Calculations on Pb2MgSeTe2 in P-3m1 with GGA-PBE yield an average electron effective mass of 0.24 m_e.
With PBE+U, we obtain for LiFe5O4F8 in Cmmm a heat of formation of -2.37 eV per atom.
With DFT-LDA, we obtain for AuInSn in Amm2 (+2% uniaxial strain along [001]) a calculated bandgap of 0.00 eV.
With r²SCAN, we obtain for Pb2SnS2Se in Imm2 a calculated bandgap of 0.21 eV.